Simulation summary

Calculations on the $\mathrm{Fe_{Mo}}$ defect (site 2 of 2) in Mo-Ru compound Mo$_3$Ru$_5$ [P-6m2] (8.33% Fe doping) with TM yield a N(E) within ~0.4 eV of E$_F$ of 0.954 states/eV per atom. Calculations on InGa3As3Sb [R3m] with r²SCAN+D3(BJ)-ATM yield a N(E) within ~0.4 eV of E$_F$ of 0.069 states/eV per atom. Calculations on the Pt-Sn-Bi compound Pt$_2$SnBi [P-6m2] with DFT (r2SCAN) yield a N(E) within ~0.4 eV of E$_F$ of 0.408 states/eV per atom. Calculations on the $\mathrm{Zn_{Ga}}$ defect in Ni-Ga-Al compound NiGa$_4$Al [I4/mcm] (on 1 of 16 sublattice sites) with r²SCAN+SOC (remark: doubtful) yield a N(E) within ~0.4 eV of E$_F$ of 0.261 states/eV per atom.